DFT results

[RPBE on r2SCAN geometries] α-quartz SiO2(0001) with 9.7 geminal silanols per nm², recoil ejection of Si(OH)2 from the surface, kick along the outward normal to the group Si(OH)2 as a whole, which has 2 Si-O bonds to the surface and whose Si lies 1.00 Å below the highest atom, 1.44 nm² cell at 0 K (remark: not checked against measurements): ΔE for removal of neutral Si(OH)2 to infinity (all atoms frozen) = 10.30 eV
[r2SCAN] amorphous oxide with a metal composition of In:Ga:Zn = 4:2:3, O atom (bonded to 2 In and 2 Zn; 3.43 Å from the defect) at interstitial H (charge -1; as H on metal; nearest metals In at 1.8 Å, Zn at 2.3 Å, In at 2.8 Å, Zn at 3.0 Å and Zn at 3.1 Å) (remark: not checked against measurements; a learned potential made the glass; usually not the lowest form at this charge; without the cell's charged background, about 0.2 eV higher per unit of positive charge; with the core hole its sign may differ): initial-state oxygen 1s core-electron binding energy minus its mean value in the film without defects = -0.72 eV, ΔEB(O 1s, initial state) with respect to the same site in the defect-free cell = -0.04 eV